DD-PBE0 predicts that N on O's site in amorphous InGaZnO4 (cooled at 3 K/ps) (mean over sites) (remark: a learned potential made the glass; not checked against measurements, and a related check on crystals missed) has a reaction energy for filling the oxygen vacancy with ½N2 (charge state 0 → -1, Fermi level at the CBM, negative if favorable) of -0.33 eV and a reaction energy for filling the oxygen vacancy with ½N2 (charge state +2 → -1, Fermi level at the CBM, negative if favorable) of -1.42 eV.